Calculated properties

Cl⁻ + Al(CF₃)⁺ ion-pair channel of gas-phase Al(CF₃)Cl under electron impact; PBE0-D3(BJ)//ωB97X-D3(BJ) (remark: not checked against measurements); thermochemical threshold at 0 K 8.50 eV
dissociative electron capture by gaseous GaFCl₂ to give GaCl₂⁻ and atomic fluorine; ωB97M-V//ωB97X-D3(BJ) (remark: not checked against measurements); thermochemical threshold at 0 K 2.03 eV